A silicon atom occupying an indium lattice site (site 3 of 5) in In5Ga2P3Sb4 (Cm) (substituted fraction x = 1/15) was studied in HSE06, where its calculated E_gap (HOMO-LUMO) equals 0.000 eV. Within rVV10, an iodine atom occupying a bromine lattice site (site 2 of 2) in ditellurium bromide (Te2Br) (Pnma) (substituted fraction x = 1/16) is found to have a calculated E_gap (HOMO-LUMO) of 0.000 eV. Within GAM, Cu2HgSiSe4 (Pmn21) is found to have a calculated E_gap (HOMO-LUMO) of 0.059 eV. Within PBEsol, a gallium atom occupying a mercury lattice site in AgHg2AlSe4 (I-42m) (substituted fraction x = 1/8) is found to have a calculated E_gap (HOMO-LUMO) of 0.000 eV.